Simulation summary

[SCAN+rVV10] Zr3O (R-3c): density of states within about 0.2 eV of the Fermi level = 0.389 states/eV per atom
[rev-vdW-DF2] Nb2SSeTe2 (P3m1): density of states within about 0.2 eV of the Fermi level = 1.173 states/eV per atom
[r2SCAN meta-GGA] V5Mo3 (P4/mmm), -1.2% uniaxial strain along [001]: density of states within about 0.2 eV of the Fermi level = 1.015 states/eV per atom, energy relative to the unstrained cell = 1.556 meV/atom, uniaxial stress, positive in tension = -3.337 GPa
[r2SCAN meta-GGA] La2Rh2PdSn3 (Amm2), -1% biaxial strain in the (001) plane: density of states within about 0.2 eV of the Fermi level = 0.560 states/eV per atom, energy relative to the unstrained cell = 1.844 meV/atom, mean in-plane stress, positive in tension = -1.239 GPa
[GGA-PBEsol] MnAu5 (Cmmm): density of states within about 0.2 eV of the Fermi level = 0.384 states/eV per atom, spin polarisation near the Fermi level = -24.50 %, largest spin moment on one atom = 3.986 μB
[GGA-PBEsol] Y3Mg4Al2 (C2/m), on the lattice of Y3In4Al2: density of states within about 0.2 eV of the Fermi level = 0.733 states/eV per atom
[r2SCAN meta-GGA] Ta2FeIr2NiZn2 (P-4m2) (remark: doubtful: it relaxed to a cell whose proportions differ from the given one's by over 8%): density of states within about 0.2 eV of the Fermi level = 0.508 states/eV per atom
[PBEsol+SOC] Nb3TiGe2Sn2 (P3m1): density of states within about 0.2 eV of the Fermi level = 0.508 states/eV per atom
[BEEF-vdW] Sc5Rh4Pd (P4/mmm), on the lattice of Sc5Co4Pd: density of states within about 0.2 eV of the Fermi level = 0.462 states/eV per atom
[AM05] PbRhF6 (R-3m): density of states within about 0.2 eV of the Fermi level = 0.766 states/eV per atom
[LAK] inverse perovskite Sc3InN: density of states within about 0.2 eV of the Fermi level = 0.508 states/eV per atom
[HSE06 hybrid DFT] Cr7Sn (Pm-3), on the lattice of Cr7Ge: density of states within about 0.2 eV of the Fermi level = 0.531 states/eV per atom